Computed values

crystal; space group; system; method; remark; result
alpha-Ta2C; P-3m1, No. 164; -; r²SCAN; -; K_0 273 GPa
Sr2Fe3Sb(PO4)6(11-26) surface; R3, No. 146; -; r2SCAN+U+rVV10; perhaps lowered by a distortion; surface energy 1.07 J m-2
La3Ga11; Immm, No. 71; -; r2SCAN+rVV10; -; volume 20.4 Å3/atom
BiGa2S4; P4/nnc, No. 126; temperature: 600, bands: hse06, doping: 19; r2SCAN's bands fitted to HSE06's (with spin-orbit coupling); -; HSE06+SOC band gap of the bands used (negative for band overlap) 2.40 eV
GaSiO3; P2_1, No. 4; -; GGA-PBEsol; -; E_f -2.28 eV atom⁻¹
Hf2ZrO(100) surface; Cmmm, No. 65; -; r²SCAN; -; surface energy 1.94 J m-2
SrLa2Co; R3m, No. 160; -; r²SCAN; -; "G 8 GPa; elastic modulus (E) 21 GPa"
Ce5Nb2O12; C2/m, No. 12; -; HSE; -; calculated energy gap 0.16 eV
TiV15O24; P1, No. 1; -; r2SCAN+U; -; calculated energy gap 0.30 eV
Al2CS; P-3m1, No. 164; temperature: 900, bands: hse06, carriers: holes, doping: 19; strained cells' stresses (r2SCAN+rVV10); -; longitudinal elastic constant supplied to AMSET 109 GPa
SrLu2O4(130) surface; Cmcm, No. 63; -; r²SCAN; -; surface energy 1.00 J m-2
HfTiCu; P4/nmm, No. 129; -; Ziman's formula (on r2SCAN's electron-phonon coupling, with PBEsol's spin-orbit correction); -; temperature coefficient of the phonon-limited resistivity at 300 K 0.359 % per K
Ti5O2; C2/m; -; r²SCAN; -; volume 12.9 Å3/atom
RaSrTi2O6(001) surface; P4/mmm, No. 123; -; r²SCAN; -; ionisation energy 3.32 eV
Ba3Lu4O9; R3, No. 146; -; r²SCAN; -; "maximum phonon frequency ω_max at the Gamma point (no NAC) 685 cm⁻¹; Raman scattering efficiency of the strongest peak in the 120–400 cm⁻¹ range 28.3 10⁻⁹ per cm and steradian; area of the dominant Raman band in the 120–400 cm⁻¹ window normalised to the whole-spectrum area 12 %; Raman efficiency summed over all non-longitudinal modes between 120 and 400 cm⁻¹ 180.2 10⁻⁹ per cm and steradian"
Sc2O; I4_1/amd, No. 141; compare: mixture; RPBE; -; E_g (RPBE) 0.00 eV
CuZn2InSe4; I-42m, No. 121; -; AMSET without the carriers' screening of phonons (r2SCAN's bands fitted to HSE06's, with spin-orbit coupling); -; "μ_h (AMSET, 600 K) 21 cm² V⁻¹ s⁻¹; AMSET power factor S²σ at optimal hole doping at 600 K 18.3 μW/(cm K²); thermoelectric power from AMSET for 10¹⁹ holes/cm³ at 600 K 420 uV/K; figure of merit zT at 600 K and optimal hole doping, using an assumed value of κ_l 0.61; hole drift mobility along the second-best axis at T = 600 K from AMSET 22 cm² V⁻¹ s⁻¹; polar optical phonon scattering rate of holes in the pure crystal at 600 K 102.6 per ps"
BaIn2O4; P6_3, No. 173; -; r2SCANh; -; net spin moment 0.00 μB/atom
Li8SrAl4; I4/mmm; -; r²SCAN; -; "G 20 GPa; elastic modulus (E) 49 GPa"
LaHg2(11-22) surface; P6/mmm, No. 191; -; r2SCAN+rVV10; -; vacuum work function 3.36 eV
Pb2MoO5; C2/m, No. 12; -; r2SCAN+rVV10; -; "G 19 GPa; elastic modulus (E) 49 GPa"
melilite-type Y2Be2SiO7; -; -; r²SCAN; -; net spin moment 0.00 μB/atom
Cu2NiO2; C2/c, No. 15; -; r2SCAN+U; without scattering by spins; "BTE-calculated LTC along the a axis at 300 K using r2SCAN+U 4.56 W m-1 K-1; lattice contribution to the thermal conductivity along b at 300 K (Peierls–Boltzmann equation, r2SCAN with a Hubbard U correction) 3.23 W m-1 K-1; κ_L along c at 300 K (r2SCAN+U, phonon BTE) 6.73 W m-1 K-1; largest eigenvalue of κ_lat (r2SCAN+U, phonon BTE, T = 300 K) 8.73 W m-1 K-1; orientation-averaged κ_ph at 300 K with all elements monoisotopic (Boltzmann transport, r2SCAN with a Hubbard U correction) 5.57 W m-1 K-1"
Cd3BeSe4; I-42m, No. 121; -; r²SCAN; -; volume 25.3 Å3/atom
TbTiO3F; C2/m; -; HSEsol; -; E_f -3.69 eV atom⁻¹
B-Nb2O5; C2/c; -; DD-r2SCANH with spin-orbit coupling; -; energy by which the lowest direct gap exceeds the band gap with the DD-r2SCANH functional 0.15 eV
ScNi4As2(111) surface; P4_2/mnm, No. 136; without spin polarization; r²SCAN; -; surface energy 1.64 J m-2
ordered Mg0.25Zn0.75Se; P-43m, No. 215; -; a calculation of effective masses (r2SCAN on HSE06's structure, without spin-orbit coupling); -; "m*_DOS,e 0.15 m_e; m*_DOS,h 2.43 m_e; average hole effective mass 0.81 m_e; minimum CB to CB+1 separation ΔE_min around the CBM 1.35 eV; lightest principal electron mass 0.15 m_e; electron effective mass in the heaviest direction 0.15 m_e"
Ti3SnO8; Cmmm, No. 65; -; r2SCANh; -; "ε_∞ 5.61; lowest Γ-point optical vibrational wavenumber -41 cm⁻¹; highest Γ-point phonon frequency including LO–TO splitting 823 cm⁻¹"
Ti2Cu3; P4/nmm, No. 129; -; r2SCAN+rVV10; -; "mass density 7.10 g cm⁻³; decomposition energy (negative if stable) 2 meV per atom; cohesive energy 4.58 eV atom⁻¹; total density of states (TDOS) at E_F 0.30 per eV per atom"
SrPdIn6(001) surface; P4/mmm, No. 123; -; r2SCAN+rVV10; -; surface energy 0.76 J m-2
HgZn3S4; Pmn21; -; r²SCAN; -; E_f -0.78 eV atom⁻¹